[a collision-limit estimate on ωB97M(2)//PBE0-D3(BJ)] the gas-phase reaction ReF → Re + F (remark: not checked against measurements; a ground state's spin is unsure): log10 of an upper bound on the high-pressure rate constant in s⁻¹ (200 °C) = -30.1, log10 of an upper bound on the high-pressure rate constant in s⁻¹ (300 °C) = -22.2, log10 of an upper bound on the high-pressure rate constant in s⁻¹ (400 °C) = -16.7
[HISS] N vacancy with added F near the interface of pseudomorphic Al0.25Ga0.75N on GaN(0001), 1.6 Å from the Al0.25Ga0.75N/Ga-face GaN(0001) interface (interface 1), on the GaN side (remark: one site in one model; not checked against measurements): binding energy (positive if bound) relative to a free F atom (charge +2 before and after) = 6.50 eV, binding energy (positive if bound) relative to a free F atom (charge +1 before and after) = 3.97 eV, binding energy (positive if bound) relative to a free F atom (charge 0 before and after) = 4.62 eV, binding energy (positive if bound) relative to a free F atom (Fermi level at the VBM of GaN) = 5.58 eV, binding energy (positive if bound) relative to a free F atom (Fermi level at mid-gap of GaN) = 5.32 eV, binding energy (positive if bound) relative to a free F atom (Fermi level at the CBM of GaN) = 4.22 eV
[DD-RSH-CAM] ZnInGaO4 (space group R3m), Ag at an interstitial site (remark: a lower state may be missing; a further charge may be stable; this method missed its lab check): highest stable charge = 3 e, lowest stable charge = 0.00 e
[ωB97M-V//ωB97X-D3(BJ)] gas-phase dissociative electron attachment e⁻ + Fe(dmbd)(CO)2 → Fe(dmbd)(CO)⁻ + CO, dmbd: 2,3-dimethylbutadiene (remark: not checked against measurements; a ground state's spin is unsure): thermochemical threshold energy at 0 K = 0.35 eV
[DFT (PBEsol)] charge-compensated Zn-doped tetragonal ZrO2 (P42/nmc) with Zn on 3.12% of cation sites and vacancies on 1.56% of O sites, epitaxially strained to the (111) plane of the polar phase at 0% biaxial strain, in its own lowest-energy orientation, single Zr31ZnO63 SQS (remark: not checked against measurements): mean optical permittivity = 5.52
[r2SCAN + SOC + Boltzmann transport with a constant mean free path] Lu2ReC2 (space group Pnma), r²SCAN geometry, b < a < c setting (remark: not checked against measurements): transverse orbital magnetoresistance Δρ/ρ (averaged over three axes, with field times mean free path at 100 T nm) = 2.0 %, transverse orbital magnetoresistance Δρ/ρ (averaged over three axes, with field times mean free path at 1000 T nm) = 45 %, longitudinal orbital magnetoresistance Δρ/ρ (averaged over three axes, with field times mean free path at 100 T nm) = 0.45 %, longitudinal orbital magnetoresistance Δρ/ρ (averaged over three axes, with field times mean free path at 1000 T nm) = 11 %
[B2GP-PLYP-D3(BJ)//ωB97X-D3(BJ)] gas-phase dissociative ionization e⁻ + GeCl3(dmp) → GeCl2(dmp) + Cl⁺ + 2 e⁻, dmp: 3-dimethylaminopropyl (remark: not checked against measurements): thermochemical threshold energy at 0 K = 16.61 eV
[DFT (PBEsol)] polar orthorhombic (Pca21) HfO2 with Al on 3.12% of the cation sites and Nb on 3.12% of the cation sites, stress-free, one quasi-random Hf30AlNbO64 cell, uniform polarization reversal with oxygen crossing the cation planes, through Pbcm (remark: the same calculation in r2SCAN+rVV10 missed its lab check; real films switch at far lower fields): intrinsic coercive field from the path's steepest slope (forward) = 16.5 MV/cm, intrinsic coercive field from the path's steepest slope (backward) = 16.1 MV/cm
[hybrid DFT (HSE06)] wurtzite ZnO (space group P6_3mc), interstitial O, charge +1, spin 1/2, about C1 symmetry, nucleus: Zn with 4 O at 1.91 to 2.07 Å, 2.07 Å from the atom with the most spin (remark: the isotropic part lacks core polarization): principal ⁶⁷Zn hyperfine value (smallest in size) = -4.33 MHz, principal ⁶⁷Zn hyperfine value (middle in size) = -10.5 MHz, principal ⁶⁷Zn hyperfine value (largest in size) = -11.7 MHz
[DFT (PBEsol)] amorphous SiO2 with a surface OH density of 4.1 nm⁻², band of the antisymmetric C-H stretch of CH3 bonded to N (4 modes per cell) at the reacting site after the step O-H* + O-Hf(NEtMe)3* → (O)2Hf(NEtMe)2* + HNEtMe (earlier: Hf(NEtMe)4 binds at O-H and loses NEtMe as HNEtMe), lateral cell size 1.5 nm² (remark: one small patch, and a learned potential made the glass; the product may have lower forms): mean length of the stretching bonds = 1.109 Å
[DFT (r2SCAN)] polar orthorhombic (Pca21) HfO2 with Mg on 6.25% of the cation sites and Ta on 12.5% of the cation sites, stress-free, one quasi-random Hf26Ta4Mg2O64 cell (remark: not checked against measurements): mean optical permittivity = 4.75
[LAK + defect scattering theory] Ru2Al3 (space group I4/mmm), Co substitutional on Ru (remark: not checked against measurements): residual resistivity in the dilute limit (averaged over directions) = 3.65 μΩ cm per at.%
[r2SCAN+rVV10] chlorine-passivated Si(100)-2×1 surface with a single Cl on every dimer atom, C atom (in C7H6O; bonded to 3 C) of reacted benzaldehyde (inserted into a surface Si-Si bond), adsorbate coverage of 0.85 per nm² (remark: other products may be lower): shortest bond length C-C = 1.39 Å, longest bond length C-C = 1.50 Å, height above the adsorbate-free surface's top heavy atom = 0.9 Å
[r2SCAN+rVV10] MgCl2(10-14), reaction Mg(NH2)* + Cl* → Mg vacancy + MgCl(NH2)(g) at a top Mg atom (originally bonded to 5 Cl), lateral cell area of 1.56 nm² (remark: not checked against measurements): desorption energy of the etch product = 3.89 eV
[LAK on r2SCAN geometries] Sb-doped ZnO (P63mc, 2.08% of Zn sites substituted, 8.8×10²⁰ cm⁻³), ordered neutral dopants, r2SCAN lattice parameters of the pristine host, site symmetry 3m, spin-orbit coupling neglected (remark: not checked against measurements; another form is close in energy, and other methods may prefer it): mean energy of the Sb p level in the conduction band (above the valence band edge) = 3.58 eV, bottom of the Sb p level in the conduction band (above the valence band edge) = 3.51 eV, top of the Sb p level in the conduction band (above the valence band edge) = 3.66 eV, filling of the Sb p level in the conduction band = 0.0 %, share on Sb of the Sb p level in the conduction band = 29 %
[harmonic transition-state theory on r2SCAN+rVV10//rev-vdW-DF2] reaction MoCpN* → Mo(Cp)* + N* on Mo(111) (remark: the same calculation in rev-vdW-DF2 missed its lab check on barriers): log10 of the forward rate constant in s⁻¹ (200 °C) = 3.8, log10 of the forward rate constant in s⁻¹ (300 °C) = 5.4, log10 of the forward rate constant in s⁻¹ (400 °C) = 6.6, log10 of the backward rate constant in s⁻¹ (300 °C, per site at unit coverages) = 1.8
[ωB97X-D3(BJ)] gaseous IrCp(CNMe), name: (cyclopentadienyl)(methyl isocyanide)iridium (remark: a ground state's spin is unsure): Hirshfeld charge on the Ir atom = -0.04 e, Hirshfeld charge on the cyclopentadienyl ligand = -0.05 e, Hirshfeld charge on the methyl isocyanide ligand = 0.08 e, Hirshfeld spin population on the Ir atom = 1.45, Hirshfeld spin population on the cyclopentadienyl ligand = 0.36, Hirshfeld spin population on the methyl isocyanide ligand = 0.19
[r2SCAN ΔSCF] MIM structure with a monoclinic ZrO2(010) dielectric, TiN(001) electrodes and 5.5 × 10¹⁴ cm⁻² of excess O, Ti atom (bonded to 2 O at 1.95 to 2.23 Å and 4 N at 1.97 to 2.19 Å; 3.1 Å from the defect's centre; in the electrode's outer plane) at Al on N's site (2.0 Å into the monoclinic ZrO2(010) from the electrode's outer plane) in a stack (remark: atoms' shifts narrowly missed their lab check; one small model of the interface; includes a wider rearrangement of the stack; atoms move off their sites): core-level Ti 2p3/2 binding energy (from the Fermi level, calibrated to one measured line) = 455.45 eV, core-level Ti 2p binding-energy shift (relative to the mean line inside the electrode without the defect) = 0.40 eV
[transition-state theory on r2SCAN+rVV10] OH/NH-covered β-Si3N4(0001), with 6.0 OH nm⁻² and 6.0 NH nm⁻², reaction N-H* + Hf(NMe2)4 → N-Hf(NMe2)3* + HNMe2 (Hf(NMe2)4 = tetrakis(dimethylamido)hafnium) at a full inhibitor layer of bis(dimethylamino)dimethylsilane (bound by SiMe2(NMe2)2 + H* → SiC4H12N* + C2H7N; 2.0 per nm²), less one molecule per cell,, at a gas pressure of 10 Pa, in a 1.50 nm² simulation cell (remark: not checked against measurements; an unconfirmed saddle; other bonds change too; the slab has a lower form; with estimated vibrations): log10 of the prefactor of the reaction from the adsorbed state in s⁻¹ (250 °C) = 12.4, log10 of the rate constant of the reaction from the adsorbed state in s⁻¹ (250 °C) = -5.2
[dielectric-dependent range-separated hybrid r2SCAN] Se-substitutional Si in freestanding ML InSe (remark: such values missed their lab check): transition level above valence band (+1/0) = 0.74 eV, transition level below conduction band (+1/0) = 2.44 eV, transition level relative to the vacuum level (+1/0) = -6.21 eV, transition level above valence band (0/-1) = 2.13 eV, transition level below conduction band (0/-1) = 1.05 eV, transition level relative to the vacuum level (0/-1) = -4.81 eV
[rev-vdW-DF2] CH3C(CH2)(CH3)NH2* dissociation into CH3C(CH2)CH3* and NH2* on Cu(111) (remark: not checked against measurements): reaction energy (each species adsorbed separately) = 0.12 eV
[r2SCAN+rVV10] amorphous HfO2 with 6.7 OH per nm², full inhibitor layer of butyltrihydroxysilane (bound by Si(nBu)(OH)3 + OH* → SiC4H11O3* + H2O), 1.19 nm² cell, 4.2 molecules per nm² (remark: this method missed its lab check on layers' densities and losses; one patch of a glass that a learned potential made; sensitive to the site; some protons have moved): mean reaction energy per molecule = -1.06 eV, reaction energy of putting back the most weakly held molecule = -0.55 eV
[DFT (r2SCAN)] Ir2P (space group Fm-3m) (remark: not checked against measurements; the lattice has imaginary phonons at 295 K in one or more functionals): ballistic conductance per area (across the (001) plane) = 0.794 ×10¹⁵ S/m², ballistic conductance per area (across the (110) plane) = 0.820 ×10¹⁵ S/m², ballistic conductance per area (across the (111) plane) = 0.841 ×10¹⁵ S/m², ballistic conductance per area (mean over all planes) = 0.817 ×10¹⁵ S/m²
[RPBE//rev-vdW-DF2] Al(CH3)2Cl adspecies on the Al termination of Al3Ta(110) (remark: the same calculation in rev-vdW-DF2 missed its lab check): adsorption energy (negative if bound) = -0.62 eV, formation energy (against Al(s), CH4(g), HCl(g) and H2(g)) = -0.37 eV
[r2SCAN on r2SCAN+rVV10 geometries] clean Ru(0001) surface, C atom (in C10H10ClHf; bonded to H, 2 C and Hf; one of 8 alike) of reacted HfCp2Cl2 (split into C10H10ClHf (on Ru) and Cl (on Ru)), adsorbate coverage of 0.99 per nm² (remark: other products may be lower): Bader charge of C (ground state) = -0.13 e, range of the initial-state C 1s shifts over the like atoms (highest less lowest) = 0.19 eV
[PBEsol on r2SCAN+rVV10 geometries] (001)-oriented polar orthorhombic Hf0.5Zr0.5O2 (space group Pca2_1) between short-circuited (110)-oriented molybdenum electrodes, 8 cation planes thick, ordered alloy, bcc Mo strained to fit the film, abrupt single-domain model, polarization counted from cubic fluorite, with 1/2 H added for each outermost cation at its top interface, at the top electrode (remark: the same calculation in r2SCAN+rVV10 missed its lab check; includes any change in the interface's bonding): change in the electron barrier on polarization switching (pointing away from the electrode minus toward it) = -0.23 eV
[scalar-relativistic r2SCAN] Mg–Ca pair (neutral atoms, isolated), in the lowest electronic state located: highest occupied orbital energy (1.5 Å apart) = -3.10 eV, highest occupied orbital energy (1.6 Å apart) = -3.14 eV, highest occupied orbital energy (1.8 Å apart) = -3.08 eV, highest occupied orbital energy (2 Å apart) = -2.89 eV, highest occupied orbital energy (2.2 Å apart) = -3.29 eV, highest occupied orbital energy (2.4 Å apart) = -3.17 eV
[ωB97M-V/C-PCM//B3LYP-D4] F⁻-mediated splitting of SiF3-OSiH3 (SiO2 model cluster) at its Si–O bond under aqueous conditions, 3 additional explicit water molecules, 1 M etchant, associative mechanism (remark: this method missed its lab check; no saddle was found, so a constrained structure stands in for it; in ωB97M-V/SMD it lies below a neighboring minimum, so is no barrier from that side): Gibbs energy of the first transition state relative to the separated reactants (Si-F forms, 25 °C) = 32.9 kJ/mol
[ωB97M-V//ωB97X-D3(BJ)] gas-phase dissociative electron attachment e⁻ + GaCpCl2 → GaCpCl⁻ (rearranged) + Cl (remark: not checked against measurements): thermochemical threshold energy at 0 K = 1.19 eV
[PBE0-D3(BJ)//ωB97X-D3(BJ)] the gas-phase dissociative electron attachment e⁻ + RuOBr4 → RuBr4⁻ + O (remark: not checked against measurements; a ground state's spin is unsure): thermochemical threshold energy at 0 K = -0.75 eV
[DFT (r2SCAN)] amorphous InGaZnO_x (In/Ga/Zn molar ratio 3/1/2), In atom (with a share of the trapped electrons; neighbours O at 2.11, 2.13 and 2.17 Å; nearest metal In at 2.80 Å; 3.19 Å from the defect) at an O vacancy holding one H (charge -1; as H on metal; the missing O was bonded to 1 In, 1 Ga and 2 Zn; nearest metals Zn at 1.9 Å, Ga at 1.9 Å, Zn at 2.4 Å, In at 3.2 Å and Ga at 3.4 Å) (remark: such values missed their lab check, which had only other elements; a learned potential made the glass; it may ionize in a larger cell; metals trap two of the electrons, and in HSE06 such forms are almost never as stable as charge +1): quadrupole coupling C_Q of ¹¹⁵In = 351 MHz, field-gradient asymmetry η = 0.18
[r2SCAN+rVV10] a free-standing (010) film of 8 cation layers cut from polar orthorhombic (Pca21) ZrO2, polar axis c, bare (remark: not checked against measurements): mean bond length of O bound to 2 cations (at the surface) = 1.99 Å, mean Bader charge of O bound to 2 cations (at the surface) = -1.23 e, mean bond length of O bound to 4 cations (at the surface) = 2.23 Å, mean Bader charge of O bound to 4 cations (at the surface) = -1.38 e